[DFT-r2SCAN] Tl2SrCr2O8 [R-3m]: volume per atom = 15.8 A^3/atom